WMo3 [P2/m], -0.75% biaxial strain in the (001) plane by PBEsol => calculated E_gap 0.00 eV
ScInSi2O7 [C2, monoclinic] by PBE => ρ 4.089 g/cm^3, average nearest-neighbour interatomic distance 1.728 Å, cell length a 6.646 Å, unit-cell parameter b 8.661 Å, cell parameter along the c axis 4.749 Å, angle β between the conventional lattice vectors a and c 103.0 deg